Computed values

* TlSe-type GaInSe$_{2}$ (I4/mcm), -3% biaxial strain in the (100) plane: DFT (LDA) volume per atom 23.0 Å3/atom
* MgS$_{2}$ (R-3m), started as C2/m: DFT-PBE theoretical density 2.343 g/cm3, avg. NN distance r$_{NN}$ 2.270 Å, unit-cell parameter a 3.977 Å, c lattice constant 13.72 Å, minimum distance from Mg to any other atom 2.608 Å